With r²SCAN, we obtain for FePd7Be8 (#227) a volume of 10.8 Å³/atom. With r²SCAN, we obtain for Sr2LaGaS5 (#140) a magnetic moment of 0.00 μB/atom.